Simulation summary

crystal & space group & case & theory & remark & result \\
\hline
amorphous oxide of In and Ga in the atomic ratio 2:1 & - & In atom (neighbours O at 2.06, 2.11, 2.17, 2.18, 2.36 and 2.39 Å; nearest metal Ga at 3.16 Å; 2.43 Å from the defect) at interstitial H (charge +1; as a hydroxyl; nearest metals In at 2.4 Å, In at 2.4 Å, In at 3.0 Å, Ga at 3.1 Å and Ga at 3.1 Å) & r2SCAN ΔSCF & not checked against measurements; a learned potential made the glass; without the cell's charged background, about 0.2 eV higher per unit of positive charge & E$_B$(In 3d) − ⟨E$_B$(In 3d, defect-free film)⟩ -0.22 eV \\
amorphous In-Ga-Zn-O (In:Ga:Zn = 2:1:2) & - & In atom (with a share of the trapped electrons; neighbours O at 2.17, 2.21, 2.28, 2.29 and 2.33 Å; nearest metal In at 2.84 Å; 3.04 Å from the defect) at interstitial H (charge -1; as a hydroxyl; nearest metals Zn at 2.5 Å, In at 2.7 Å, In at 2.8 Å, In at 3.0 Å and Zn at 3.1 Å) & HSE06 ΔSCF on r2SCAN geometries & not checked against measurements; a learned potential made the glass; metals trap two of the electrons, and in HSE06 such forms are almost never as stable as charge +1; includes a lasting rearrangement of the glass; without the cell's charged background, about 0.2 eV higher per unit of positive charge & E$_B$(In 3d) − ⟨E$_B$(In 3d, defect-free film)⟩ 0.01 eV \\
amorphous In-Ga-Zn-O (In:Ga:Zn = 4:1:1) & - & In atom (neighbours O at 2.07, 2.14, 2.19, 2.25, 2.29, 2.37 and 2.55 Å; nearest metal In at 3.02 Å), melt-quench model no. 7, without defects & LAK ΔSCF on r2SCAN geometries & not checked against measurements; a learned potential made the glass & E$_B$(In 3d) − ⟨E$_B$(In 3d, defect-free film)⟩ -0.09 eV \\
amorphous oxide of In and Zn in the atomic ratio 2:1 & - & In atom (with a share of the trapped electrons; neighbours O at 2.08, 2.15, 2.19 and 2.35 Å; nearest metal In at 2.93 Å; 2.26 Å from the defect) at interstitial H (charge -1; as a hydroxyl; nearest metals Zn at 2.2 Å, In at 2.3 Å, In at 2.4 Å, In at 2.6 Å and Zn at 2.7 Å) & LAK ΔSCF on r2SCAN geometries & not checked against measurements; a learned potential made the glass; it may ionize in a larger cell; metals trap two of the electrons, and in HSE06 such forms are almost never as stable as charge +1; includes a lasting rearrangement of the glass; without the cell's charged background, about 0.2 eV higher per unit of positive charge & E$_B$(In 3d) − ⟨E$_B$(In 3d, defect-free film)⟩ -0.71 eV \\
amorphous In-Ga-Zn-O (In:Ga:Zn = 1:3:6) & - & In atom (with a share of the trapped electrons; neighbours O at 2.18, 2.18, 2.28 and 2.34 Å; nearest metal In at 3.16 Å; 2.04 Å from the defect) at an O vacancy (charge 0; the missing O was bonded to 3 In and 1 Zn; nearest metals In at 2.0 Å, Zn at 2.4 Å, In at 2.5 Å, In at 2.5 Å and In at 3.0 Å) & r2SCAN ΔSCF & not checked against measurements; a learned potential made the glass; it may ionize in a larger cell & E$_B$(In 3d) − ⟨E$_B$(In 3d, defect-free film)⟩ -0.57 eV \\
amorphous oxide of In and Zn in the atomic ratio 1:3 & - & In atom (neighbours O at 2.13, 2.15, 2.17, 2.19, 2.20 and 2.27 Å; nearest metal Zn at 3.03 Å), melt-quench model no. 6, without defects & r2SCAN ΔSCF & not checked against measurements; a learned potential made the glass & E$_B$(In 3d) − ⟨E$_B$(In 3d, defect-free film)⟩ -0.28 eV \\
amorphous In-Ga-Zn-O (In:Ga:Zn = 3:1:1) & - & In atom (neighbours O at 2.15, 2.28, 2.29, 2.29 and 2.35 Å; H at 1.73 Å; nearest metal Ga at 3.16 Å; 1.73 Å from the defect) at interstitial H (charge -1; as H on metal; nearest metals In at 1.7 Å, Ga at 2.4 Å, Ga at 2.9 Å, In at 2.9 Å and In at 3.2 Å) & LAK ΔSCF on r2SCAN geometries & not checked against measurements; a learned potential made the glass; usually not the lowest form at this charge; without the cell's charged background, about 0.2 eV higher per unit of positive charge & E$_B$(In 3d) − ⟨E$_B$(In 3d, defect-free film)⟩ -0.26 eV \\
amorphous In-Ga-Zn oxide (In:Ga:Zn = 2:3:1) & - & In atom (neighbours O at 2.08, 2.12, 2.25 and 2.27 Å; H at 1.75 Å; nearest metal Ga at 3.28 Å; 1.75 Å from the defect) at an O vacancy with one H 2.9 Å away (charge -1; as H on metal; the missing O was bonded to 1 In and 2 Ga; the metals nearest to the vacant site are Ga at 1.4 Å, Ga at 1.6 Å, In at 2.2 Å, Ga at 2.8 Å and Ga at 3.5 Å) & r2SCAN ΔSCF & not checked against measurements; a learned potential made the glass; metals trap two of the electrons, and in HSE06 such forms are almost never as stable as charge +1; without the cell's charged background, about 0.2 eV higher per unit of positive charge & E$_B$(In 3d) − ⟨E$_B$(In 3d, defect-free film)⟩ -0.12 eV \\
amorphous oxide of In and Ga in the atomic ratio 1:2 & - & In atom (neighbours O at 2.08, 2.10, 2.14, 2.14 and 2.45 Å; nearest metal Ga at 2.99 Å; 2.11 Å from the defect) at an O vacancy (charge +2; the missing O was bonded to 2 In and 1 Ga; nearest metals In at 2.1 Å, Ga at 2.2 Å, In at 2.5 Å, In at 2.9 Å and In at 3.1 Å) & LAK ΔSCF on r2SCAN geometries & not checked against measurements; a learned potential made the glass; includes a lasting rearrangement of the glass; without the cell's charged background, about 0.2 eV higher per unit of positive charge & E$_B$(In 3d) − ⟨E$_B$(In 3d, defect-free film)⟩ 0.60 eV \\
amorphous oxide of In and Ga in the atomic ratio 3:1 & - & In atom (with a share of the trapped electrons; neighbours O at 2.08, 2.11, 2.13 and 2.28 Å; nearest metal In at 2.94 Å; 1.83 Å from the defect) at an O vacancy (charge 0; the missing O was bonded to 3 In; nearest metals In at 1.6 Å, In at 1.8 Å, In at 2.3 Å, Ga at 3.6 Å and In at 3.8 Å) & LAK ΔSCF on r2SCAN geometries & not checked against measurements; a learned potential made the glass & E$_B$(In 3d) − ⟨E$_B$(In 3d, defect-free film)⟩ -0.42 eV \\
β-Ga2O3 & C2/m & In on Ga's site next to Mg on Ga's site, charge -1, on the Ga site with 6 O at 1.94 to 2.07 Å, atom: In with 6 O at 2.09 to 2.21 Å, part of the defect & PBEsol ΔSCF on r2SCAN geometries & such values missed their lab check, which had only other elements & ΔE$_B$(In 3d) relative to In_Ga (q = 0) -0.42 eV \\
amorphous In-Ga-Zn-O (In:Ga:Zn = 1:4:1) & - & In atom (with a share of the trapped electrons; neighbours O at 2.15, 2.18, 2.22 and 2.24 Å; nearest metal Zn at 2.84 Å; 1.71 Å from the defect) at an O vacancy (charge 0; the missing O was bonded to 1 In, 1 Ga and 2 Zn; nearest metals Zn at 1.7 Å, In at 1.7 Å, Zn at 1.8 Å, Ga at 2.4 Å and Ga at 3.6 Å) & LAK ΔSCF on r2SCAN geometries & not checked against measurements; a learned potential made the glass & E$_B$(In 3d) − ⟨E$_B$(In 3d, defect-free film)⟩ -0.18 eV \\
amorphous InGaZnO4 of low density (5.53 g/cm³) & - & nearest metal to an H on metal at an O vacancy holding one H (charge -1; with two electrons trapped on metals) & r2SCAN ΔSCF & not checked against measurements; a learned potential made the glass; without the cell's charged background, about 0.2 eV higher per unit of positive charge; some sites may ionize in a larger cell; some sites aren't minima in HSE06; most sites are probably less stable than at charge +1 & mean shift in In 3d core-electron binding energy (ΔCEBE) across 4 sites where the atom is indium, measured from that element's average in the defect-free film -0.03 eV; lowest shift in In 3d core-electron binding energy (ΔCEBE) among 4 indium sites, measured from the indium mean in the defect-free film -0.20 eV; maximum ΔE$_B$(In 3d) over 4 In-occupied sites, referenced to the mean for In in the defect-free film 0.10 eV \\
amorphous In-Ga-Zn-O (In:Ga:Zn = 3:2:1) & - & In atom (neighbours O at 2.12, 2.14, 2.15 and 2.19 Å; H at 1.76 Å; nearest metal Ga at 3.15 Å; 1.76 Å from the defect) at interstitial H (charge -1; as H on metal; nearest metals In at 1.8 Å, Zn at 2.1 Å, Ga at 2.7 Å, Zn at 3.1 Å and Ga at 3.5 Å) & LAK ΔSCF on r2SCAN geometries & not checked against measurements; a learned potential made the glass; usually not the lowest form at this charge; without the cell's charged background, about 0.2 eV higher per unit of positive charge & E$_B$(In 3d) − ⟨E$_B$(In 3d, defect-free film)⟩ -0.33 eV \\
a-HfO$_2$/a-InGa$_3$Zn$_2$O$_8$ stack & - & In atom (bonded to 4 O at 2.05 to 2.07 Å; 3.0 Å from the defect's centre; 5.4 Å into the amorphous InGa3Zn2O8 from the other interface) at an O vacancy with added 2 H (charge +4; 6.2 Å into the amorphous InGa3Zn2O8 from the interface) in a stack & r2SCAN ΔSCF on HSE06 geometries & atoms' shifts narrowly missed their lab check; one small model of the interface; includes a wider rearrangement of the stack; atoms move off their sites; the passivant doesn't stay bonded at the defect & In 3d BE shift vs. the same atom without the defect 0.78 eV \\
amorphous In-Ga-Zn oxide (In:Ga:Zn = 2:1:1) & - & In atom (with a share of the trapped electrons; neighbours O at 2.06, 2.16 and 2.19 Å; nearest metal Ga at 2.66 Å; 1.88 Å from the defect) at an O vacancy holding one H (charge -1; as H on metal; the missing O was bonded to 1 In, 1 Ga and 1 Zn; nearest metals Ga at 1.5 Å, In at 1.9 Å, Zn at 2.4 Å, Ga at 3.4 Å and Ga at 3.6 Å) & HSE06 ΔSCF on r2SCAN geometries & not checked against measurements; a learned potential made the glass; it may ionize in a larger cell; metals trap two of the electrons, and in HSE06 such forms are almost never as stable as charge +1; without the cell's charged background, about 0.2 eV higher per unit of positive charge & E$_B$(In 3d) − ⟨E$_B$(In 3d, defect-free film)⟩ -0.56 eV \\
amorphous In-Zn oxide (In:Zn = 1:1) & - & In atom (with a share of the trapped electrons; neighbours O at 2.10, 2.13, 2.15 and 2.26 Å; nearest metal In at 2.67 Å; 4.56 Å from the defect) at interstitial H (charge -1; as a hydroxyl; nearest metals In at 2.6 Å, Zn at 2.6 Å, In at 2.6 Å, In at 2.9 Å and Zn at 2.9 Å) & LAK ΔSCF on r2SCAN geometries & not checked against measurements; a learned potential made the glass; metals trap two of the electrons, and in HSE06 such forms are almost never as stable as charge +1; includes a lasting rearrangement of the glass; without the cell's charged background, about 0.2 eV higher per unit of positive charge & E$_B$(In 3d) − ⟨E$_B$(In 3d, defect-free film)⟩ -0.36 eV \\
a-HfO$_2$/a-InGaZn$_4$O$_7$ stack & - & In atom (bonded to 5 O at 2.04 to 2.32 Å; 3.1 Å from the defect's centre; 0.5 Å into the amorphous InGaZn4O7 from the interface) at an O vacancy (charge +2; 2.0 Å into the amorphous InGaZn4O7 from the interface) in a stack & r2SCAN ΔSCF on HSE06 geometries & atoms' shifts narrowly missed their lab check; one small model of the interface; includes a wider rearrangement of the stack; atoms move off their sites & In 3d XPS peak shift toward higher binding energy from the average position inside the amorphous InGaZn$_4$O$_7$ before the defect is introduced 0.55 eV \\
amorphous In-Ga-Zn oxide (In:Ga:Zn = 1:2:1) & - & In atom (with a share of the trapped electrons; neighbours O at 2.14, 2.20, 2.25, 2.26 and 2.27 Å; nearest metal Ga at 2.81 Å; 2.0 Å from the defect) at an O vacancy with one H 3.9 Å away (charge -1; as H on metal; the missing O was bonded to 1 In, 2 Ga and 1 Zn; the metals nearest to the vacant site are Ga at 1.8 Å, In at 2.0 Å, In at 2.2 Å, Zn at 2.5 Å and In at 3.2 Å) & HSE06 ΔSCF on r2SCAN geometries & not checked against measurements; a learned potential made the glass; the structure isn't a minimum in HSE06; metals trap two of the electrons, and in HSE06 such forms are almost never as stable as charge +1; without the cell's charged background, about 0.2 eV higher per unit of positive charge & E$_B$(In 3d) − ⟨E$_B$(In 3d, defect-free film)⟩ -0.57 eV \\
amorphous In-Zn oxide (In:Zn = 5:1) & - & In atom (with a share of the trapped electrons; neighbours O at 2.06, 2.13, 2.16 and 2.21 Å; nearest metal In at 3.02 Å; 2.19 Å from the defect) at an O vacancy (charge 0; the missing O was bonded to 3 In; nearest metals In at 1.8 Å, In at 1.9 Å, In at 2.2 Å, Zn at 3.4 Å and Zn at 3.5 Å) & LAK ΔSCF on r2SCAN geometries & not checked against measurements; a learned potential made the glass; it may ionize in a larger cell; includes a lasting rearrangement of the glass & E$_B$(In 3d) − ⟨E$_B$(In 3d, defect-free film)⟩ 0.21 eV \\
non-crystalline In$_2$O$_3$ & - & In atom (with a share of the trapped electrons; neighbours O at 2.08, 2.13, 2.17 and 2.59 Å; nearest metal In at 2.89 Å; 1.43 Å from the defect) at an O vacancy with one H 3.3 Å away (charge -1; as H on metal; the missing O was bonded to 3 In; the metals nearest to the vacant site are In at 1.4 Å, In at 1.9 Å, In at 2.3 Å, In at 3.1 Å and In at 3.8 Å) & r2SCAN ΔSCF & not checked against measurements; a learned potential made the glass; metals trap two of the electrons, and in HSE06 such forms are almost never as stable as charge +1; without the cell's charged background, about 0.2 eV higher per unit of positive charge & E$_B$(In 3d) − ⟨E$_B$(In 3d, defect-free film)⟩ -0.07 eV \\
CuAu-I ordered GaInAs$_2$ & - & Te$_\text{As}$–V$_\text{As}$, In and Ga in alternate (001) planes (the real alloy is mostly random), charge 0, atom: In with 1 Ga at 2.71 Å, 2 As at 2.80 to 2.82 Å, 1 In at 2.94 Å and 1 Te at 3.43 Å, part of the defect & HSE06 ΔSCF on r2SCAN geometries & such values missed their lab check, which had only other elements; one k-point can split like atoms by about 0.3 eV & In 3d core-level shift relative to the perfect crystal -0.18 eV \\
a-Al$_2$O$_3$/a-In$_3$GaZn$_2$O$_8$ stack & - & In atom (bonded to 6 O at 1.99 to 2.46 Å; 3.6 Å from the defect's centre; 6.6 Å into the amorphous In3GaZn2O8 from the other interface) at an O vacancy (charge +2; 6.8 Å into the amorphous In3GaZn2O8 from the interface) in a stack & HSE06 ΔSCF & atoms' shifts narrowly missed their lab check; one small model of the interface; includes a wider rearrangement of the stack; an unsure alignment & In 3d XPS peak shift toward higher binding energy from the average position inside the amorphous In$_3$GaZn$_2$O$_8$ before the defect is introduced 0.28 eV \\
amorphous In-Ga-Zn oxide (In:Ga:Zn = 1:1:4) & - & In atom (neighbours O at 2.08, 2.09, 2.12, 2.14 and 2.22 Å; nearest metal Zn at 2.96 Å), defect-free, quenched sample 5 & r2SCAN ΔSCF & not checked against measurements; a learned potential made the glass & E$_B$(In 3d) − ⟨E$_B$(In 3d, defect-free film)⟩ -0.05 eV \\
amorphous In-Ga-Zn-O (In:Ga:Zn = 5:1:6) & - & In atom (with a share of the trapped electrons; neighbours O at 2.17, 2.17, 2.18 and 2.48 Å; nearest metal Zn at 2.59 Å; 2.36 Å from the defect) at an O vacancy holding one H (charge -1; as H on metal; the missing O was bonded to 2 In and 2 Zn; nearest metals Zn at 2.0 Å, In at 2.0 Å, Zn at 2.2 Å, In at 2.4 Å and Zn at 3.1 Å) & HSE06 ΔSCF on r2SCAN geometries & not checked against measurements; a learned potential made the glass; it may ionize in a larger cell; metals trap two of the electrons, and in HSE06 such forms are almost never as stable as charge +1; without the cell's charged background, about 0.2 eV higher per unit of positive charge & E$_B$(In 3d) − ⟨E$_B$(In 3d, defect-free film)⟩ -0.65 eV \\
amorphous In-Ga-Zn-O (In:Ga:Zn = 10:1:1) & - & In atom (with a share of the trapped electrons; neighbours O at 2.15, 2.17 and 2.22 Å; nearest metal In at 2.98 Å; 1.74 Å from the defect) at an O vacancy holding one H (charge -1; as H on metal; the missing O was bonded to 4 In; nearest metals In at 1.7 Å, In at 1.9 Å, In at 2.6 Å, In at 2.6 Å and In at 4.0 Å) & LAK ΔSCF on r2SCAN geometries & not checked against measurements; a learned potential made the glass; it may ionize in a larger cell; metals trap two of the electrons, and in HSE06 such forms are almost never as stable as charge +1; without the cell's charged background, about 0.2 eV higher per unit of positive charge & E$_B$(In 3d) − ⟨E$_B$(In 3d, defect-free film)⟩ -0.11 eV \\
amorphous In-Ga oxide (In:Ga = 1:5) & - & In atom (neighbours O at 2.07, 2.09, 2.10, 2.11 and 2.33 Å; nearest metal Ga at 2.99 Å; 2.66 Å from the defect) at interstitial H (charge +1; as a hydroxyl; nearest metals Ga at 2.3 Å, In at 2.4 Å, Ga at 2.5 Å, In at 2.7 Å and Ga at 2.8 Å) & HSE06 ΔSCF on r2SCAN geometries & not checked against measurements; a learned potential made the glass; without the cell's charged background, about 0.2 eV higher per unit of positive charge & E$_B$(In 3d) − ⟨E$_B$(In 3d, defect-free film)⟩ -0.12 eV \\
amorphous oxide of In and Zn in the atomic ratio 1:2 & - & In atom (neighbours O at 2.07, 2.16, 2.18, 2.21, 2.44 and 2.47 Å; nearest metal Zn at 3.05 Å), melt-quench model no. 3, without defects & r2SCAN ΔSCF & not checked against measurements; a learned potential made the glass & E$_B$(In 3d) − ⟨E$_B$(In 3d, defect-free film)⟩ 0.06 eV \\
amorphous HfO2 on amorphous In2O3 & - & In atom (bonded to 5 O at 2.08 to 2.19 Å; 2.7 Å from the defect's centre; 3.5 Å into the amorphous In2O3 from the interface) at interstitial H (charge +1; 2.1 Å into the amorphous In2O3 from the interface) in a stack & r2SCAN ΔSCF on HSE06 geometries & atoms' shifts narrowly missed their lab check; one small model of the interface & In 3d BE shift vs. the same atom without the defect 0.39 eV \\
a-Al$_2$O$_3$/a-InGaZn$_4$O$_7$ stack & - & In atom (bonded to 6 O at 2.04 to 2.25 Å; 2.6 Å from the defect's centre; 2.0 Å into the amorphous InGaZn4O7 from the interface) at interstitial H (charge +1; 2.1 Å into the amorphous InGaZn4O7 from the interface) in a stack & HSE06 ΔSCF & atoms' shifts narrowly missed their lab check; one small model of the interface & In 3d BE shift vs. the same atom without the defect 0.50 eV \\
amorphous InGaZnO$_4$ with an amorphous SiO$_2$ overlayer (model #2) & - & In atom (bonded to 6 O at 2.01 to 2.48 Å; 1.6 Å from the defect's centre; 2.5 Å into the amorphous InGaZnO4 from the interface) at a Ga vacancy with added H (charge 0; 1.3 Å into the amorphous InGaZnO4 from the interface) in a stack & PBEsol ΔSCF on HSE06 geometries & atoms' shifts narrowly missed their lab check; one small model of the interface; includes a wider rearrangement of the stack; atoms move off their sites & In 3d BE shift vs. the same atom without the defect -0.74 eV; In 3d initial-state shift referenced to the same atom without the defect -0.55 eV; final-state contribution to the In 3d core-level shift relative to the same atom without the defect -0.19 eV \\
amorphous In-Ga-Zn-O (In:Ga:Zn = 4:2:3) & - & In atom (with a share of the trapped electrons; neighbours O at 2.08, 2.15 and 2.16 Å; nearest metal In at 2.83 Å; 4.87 Å from the defect) at interstitial H (charge -1; as a hydroxyl; nearest metals Zn at 2.4 Å, In at 2.7 Å, In at 2.8 Å, In at 2.8 Å and Ga at 3.4 Å) & HSE06 ΔSCF on r2SCAN geometries & not checked against measurements; a learned potential made the glass; it may ionize in a larger cell; metals trap two of the electrons, and in HSE06 such forms are almost never as stable as charge +1; includes a lasting rearrangement of the glass; without the cell's charged background, about 0.2 eV higher per unit of positive charge & E$_B$(In 3d) − ⟨E$_B$(In 3d, defect-free film)⟩ -0.52 eV \\